DFT results

Formula	Space group	Case	Functional	Remark	Result	experiment
MnPd5S	P4/mmm	vanadium on the Mn site, site fraction 1/4	BLYP	doubtful: it includes the strain energy of another functional's geometry	substitution energy E_sub 0.32 eV	-
Pb2ZnSnSe2Te2	P-1	-	MACE-MPA-0 (machine-learned potential)	doubtful: the cell and its end members may not have kept one structure	alloy formation enthalpy from the P2/m parent compounds PbSnSeTe and PbZnSeTe 19.62 meV atom⁻¹	-
W8Ru	I4/mmm	(110) slab, 13.3 Å slab	DFT (LDA)	doubtful: it includes the strain energy of another functional's geometry	surface energy γ 3.68 J m⁻²	-
Nb5MoSi2	P-4m2	-	DFT-r2SCAN	-	formation energy from the elements -0.42 eV per atom	-
LaNi4Si2	I4/mcm	(101) slab, 12.8 Å slab	r2SCAN+rVV10	-	N(E) within ~0.2 eV of E_F 0.625 states/eV per atom	-
Sc3GaO	Pmmm	-	DFT-r2SCAN	-	bulk modulus B_0 99 GPa	-
Ba2Hf3O8	C2/m	-	DFT-PBEsol	-	Debye temperature Θ_D from the average sound velocity 317.6 K	-
ZrS2	P21/m	(100) slab, 19.2 Å slab	DFT (LDA)	doubtful: it includes the strain energy of another functional's geometry	surface energy γ 0.41 J m⁻²	-
Co2PdNi2	-	slab cut parallel to the (10-11) plane, thickness ≈ 9 Å, indices referred to the ordered cell, Pt substituted for the outermost Pd	DFT-PBEsol	-	mean distance to the closest neighbouring atom 2.411 Å; thickness between the outermost atoms 7.796 Å; distance from a substituent to the closest unsubstituted atom of the slab 2.520 Å	-
MoRu2Ni	Imm2	(100) slab, 6.8 Å slab	DFT-PBEsol	-	surface energy γ 3.10 J m⁻²	-
corundum-type In2O3	-	Se on the O site (Se_O), site fraction 1/24	HSEsol	-	calculated widest gap in the density of states around E_F 1.678 eV; calculated HOMO-LUMO gap 1.678 eV	undoped In2O3 (corundum (α), R-3c): optical gap 3.7 eV
Hf2ZrC2N	P-3m1	(10-10) slab, 11.3 Å slab	DFT-PBEsol	-	work function Φ 4.34 eV	-
Ru3Pd4	C2/m	-	DFT-PBEsol	-	N(E) within ~0.4 eV of E_F 1.204 states/eV per atom; Voigt–Reuss–Hill shear modulus 124.2 GPa; isotropic Young's modulus in the Voigt–Reuss–Hill (VRH) scheme 320.4 GPa; maximum zone-centre phonon frequency ω_max of the modelled cell 237.9 cm⁻¹; polycrystalline Poisson's ratio ν (Hill average) 0.290; polycrystalline longitudinal sound velocity 5.832 km s⁻¹	-
L12 TiPt3	Pm-3m	Fe substituting for Ti, 1 in 8	optB88-vdW	doubtful: it includes the strain energy of another functional's geometry	substitution energy E_sub 2.30 eV	-
TaSSe	R3m	free-standing 2D crystal, 1-layer-thick film	rev-vdW-DF2	-	N(E) within ~0.2 eV of E_F 0.831 states/eV per atom	-
Cs2RbGaF6	Fm-3m	Se on the F site (Se_F), site fraction 1/18	DFT-PBEsol	-	substitution energy E_sub 5.52 eV	-